Calculated properties

formula, symmetry, case, functional, result, experimental value
As1 Ga1 P1 Tl1, No. 25, -1% uniaxial deformation along [001], PBEsol, volume 24.7 Å³ per atom, -
Fe3Ni2In8, I-42m, -, PBE, net magnetic moment 0.16 μB per atom, -
Sn2Se3S, R-3m, -, r2SCAN, lattice constant a 7.591 Å; lattice constant c 19.00 Å; density 5.321 g/cm³; mean distance to the nearest neighbour 2.667 Å, -
Al2 S3, No. 167, +3% equibiaxial strain in (0001), GLLB-SC, calculated smallest direct gap 4.606 eV, "unstrained Al2 S3 (α, P61): band gap = 4.1 eV (300 K)"